Measurements on ZrO2 (monoclinic, P21/c) find a mean surface energy of 1.9 J/m² (surface enthalpy, derived from calorimetric data). When a (010)-oriented surface of m-zirconium(IV) oxide (d_slab = 5.2 Å) is calculated with rigid-ion Morse (force field), the γ_surf is 3.77 J m-2.
When a two-dimensional structure of H4CdZnO4 (space group P2/m, monoclinic) (1 monolayer) is calculated with rev-vdW-DF2, the calculated direct band gap is 2.073 eV.
When a two-dimensional structure of SbAsO4 (space group P21/m, monoclinic) (1 monolayer) is calculated with rev-vdW-DF2, the cleavage energy E_cl is 0.45 J m-2.
We ran DFT (r2SCAN) on the (10-10) surface of wurtzite SiGe (space group P63mc) (16.9 Å film, hydrogen-capped) (remark: doubtful: it includes the strain energy of another functional's geometry) and found that its E_surf with the bulk solid and H2 molecules as reference states is 0.230 J m-2.
We ran WC on the (111) surface of Rb2OsBr6 (space group Fm-3m) (11.9 Å film) and found that its magnetic moment per atom is 0.22 Bohr magnetons per atom.
When a (0001)-oriented surface of TaGeSi (space group P3212, trigonal) (d_slab = 8.9 Å) is calculated with PET-MAD-S 1.6 (machine-learned potential), the γ_surf is 1.98 J m-2.
We ran PW91 on a (100)-oriented surface of MnP-type platinum monosilicide (d_slab = 14.0 Å) (remark: doubtful: it includes the strain energy of another functional's geometry) and found that its γ_surf is 1.35 J m-2.
We ran MACE-MPA-0 (machine-learned potential) on a (001)-oriented surface of manganese diselenide (space group Pa-3, cubic) (d_slab = 5.8 Å) (remark: not the ground state) and found that its γ_surf is 0.27 J m-2.
When a (11-20)-oriented surface of Zn3CuAg (space group P3m1, trigonal) (d_slab = 6.4 Å) is calculated with DFT-PBE, the mean nearest-neighbour (NN) spacing is 2.543 angstrom, the film thickness measured between the outermost atomic centers is 4.489 angstrom and the separation of the closest pair of atoms is 2.440 angstrom.
When a two-dimensional structure of GST-124 (space group R3m, rhombohedral) (1 monolayer) is calculated with DFT (LDA) (remark: doubtful), the ionization potential is 5.34 eV.
We ran DFT-PBEsol on ScLaAs2O8 (space group I-4m2, tetragonal) and found that its enthalpy of formation is -2.19 eV per atom.
When a substitutional Hf impurity at the Ta site (Hf_{Ta}) (6-fold site) in VTa2N3 (space group P-6, hexagonal) (doped with 8.33% hafnium) is calculated with DFT (r2SCAN), the unit-cell parameter a is 5.120 angstrom, the lattice parameter c is 2.845 angstrom, the mean dopant–neighbour distance over the 6 closest atoms is 2.177 angstrom and the relative change in volume per atom is 0.465 %.